harmonic transition-state theory on rev-vdW-DF2 predicts that the reaction Al(dmap)* → Al* + dmap* on Al-terminated θ-CuAl2(001) (dmap: 1-dimethylamino-2-propoxide) (remark: this method missed its lab check on barriers; DFT didn't follow the whole path) has a log10 of the forward rate constant in s⁻¹ (200 °C) of 1.6, a log10 of the forward rate constant in s⁻¹ (300 °C) of 3.5, a log10 of the forward rate constant in s⁻¹ (400 °C) of 4.8 and a log10 of the backward rate constant in s⁻¹ (300 °C, per site at unit coverages) of 1.7.
ωB97X-D3(BJ) predicts that the association complex formed by NbBr5 and Al(CH3)2Cl in the gas phase before they exchange ligands to yield NbBr4Cl and Al(CH3)2Br (singlet) has a Nb-Br distance (bond that the reaction breaks) of 2.56 Å, a Nb-Br Mayer bond order (bond that the reaction breaks) of 0.86, a Al-Cl distance (bond that the reaction breaks) of 2.14 Å, a Al-Cl Mayer bond order (bond that the reaction breaks) of 1.04, a Nb-Cl distance (bond that the reaction forms) of 4.83 Å and a Nb-Cl Mayer bond order (bond that the reaction forms) of 0.00.